Calculated properties

r2SCAN+rVV10 gives cubic AlZnLi₂ (F-43m) a minimum plasma frequency over polarization directions of 7.25 eV, a solar absorption efficiency of a flat surface of 29 %, a quasi-static Q_LSPR (−ε1/ε2) at 555 nm of 0.00, a reflectance at 555 nm of 14 %, a visible light transmittance of a film 10 nm thick of 74 % and a difference in reflectivity between polarization directions at a wavelength of 555 nm of 0 points.
r2SCAN meta-GGA predicts that trigonal Ta₂Si₂CN₄ (P-3m1) (wavelength: 633, thickness: 10) has a minimum plasma frequency over polarization directions of 0.28 eV, a width of the transparency window above the lowest plasmon of 0.00 eV, a reflectance at 633 nm of 30 %, a quasi-static Q_LSPR (−ε1/ε2) at 633 nm of 0.00, a lightness index L* of 56 and a redness (a*) of 4.
r2SCAN meta-GGA predicts that Na23Ba6B30 (P4/mmm) (wavelength: 800, thickness: 10) has a minimum plasma frequency over polarization directions of 0.18 eV, a second-highest principal plasma energy divided by the highest of 1, a width of the transparency window above the lowest plasmon of 0.00 eV, a reflectance at 800 nm of 89 %, a quasi-static Q_LSPR (−ε1/ε2) at 800 nm of 5.97 and a lightness index L* of 67.
DFT (PBEsol) predicts that tetragonal Hf₄CN₃ (I4/mmm) (wavelength: 800, thickness: 10) has a minimum plasma frequency over polarization directions of 5.45 eV, a second-highest principal plasma energy divided by the highest of 1, a width of the transparency window above the lowest plasmon of 0.00 eV, a reflectance at 800 nm of 93 %, a quasi-static Q_LSPR (−ε1/ε2) at 800 nm of 5.28 and a lightness index L* of 89.
DFT (PBEsol) predicts that cubic RhRuMg₂ (Fm-3m) (wavelength: 633, thickness: 10) has a minimum plasma frequency over polarization directions of 6.65 eV, a second-highest principal plasma energy divided by the highest of 1, a reflectance at 633 nm of 69 %, a quasi-static Q_LSPR (−ε1/ε2) at 633 nm of 1.37, a lightness index L* of 77 and a redness (a*) of 13.
DFT (PBEsol) predicts that cubic Cd₂K (Fd-3m) (wavelength: 800, thickness: 10) has a minimum plasma frequency over polarization directions of 4.55 eV, a second-highest principal plasma energy divided by the highest of 1, a reflectance at 800 nm of 72 %, a quasi-static Q_LSPR (−ε1/ε2) at 800 nm of 1.00, a lightness index L* of 90 and a redness (a*) of -1.
r2SCAN meta-GGA gives BaAuGe (P63/mmc) a minimum plasma frequency over polarization directions of 1.55 eV, a solar absorption efficiency of a flat surface of 49 %, a quasi-static Q_LSPR (−ε1/ε2) at 633 nm of 0.20, a reflectance at 633 nm of 53 %, a visible light transmittance of a film 10 nm thick of 40 % and a difference in reflectivity between polarization directions at a wavelength of 633 nm of 29 points.
DFT (PBEsol) predicts that trigonal Zn₁₇Pb₃S₁₇ (P3m1) (wavelength: 555, thickness: 200) has a minimum plasma frequency over polarization directions of 0.00 eV, a second-highest principal plasma energy divided by the highest of 1, a reflectance at 555 nm of 25 %, a quasi-static Q_LSPR (−ε1/ε2) at 555 nm of 0.00, a lightness index L* of 56 and a redness (a*) of -1.
r2SCAN meta-GGA predicts that MgCuAl (Pnma) (wavelength: 633, thickness: 10) has a minimum plasma frequency over polarization directions of 5.53 eV, a reflectance at 633 nm of 68 %, a quasi-static Q_LSPR (−ε1/ε2) at 633 nm of 0.52, a lightness index L* of 87, a redness (a*) of -2 and a CIELAB b* of 0.00.
r2SCAN+rVV10 predicts that tetragonal RhMgH₂ (P4/mmm) (wavelength: 633, thickness: 10) has a minimum plasma frequency over polarization directions of 3.54 eV, a reflectance at 633 nm of 55 %, a quasi-static Q_LSPR (−ε1/ε2) at 633 nm of 0.17, a lightness index L* of 69, a redness (a*) of 13 and a CIELAB b* of 1.
DFT (PBEsol) gives orthorhombic W₂ZrB₄ (Immm) (wavelength: 633, thickness: 10) a minimum plasma frequency over polarization directions of 5.39 eV, a second-highest principal plasma energy divided by the highest of 0.98, a reflectance at 633 nm of 56 %, a quasi-static Q_LSPR (−ε1/ε2) at 633 nm of 0.00, a lightness index L* of 80 and a redness (a*) of -2.
r2SCAN+rVV10 predicts that monoclinic ordered Ga₀.₇₅Al₀.₂₅ (Cm) (wavelength: 633, thickness: 10) has a minimum plasma frequency over polarization directions of 2.18 eV, a reflectance at 633 nm of 64 %, a quasi-static Q_LSPR (−ε1/ε2) at 633 nm of 0.00, a lightness index L* of 87, a redness (a*) of -3 and a CIELAB b* of -6.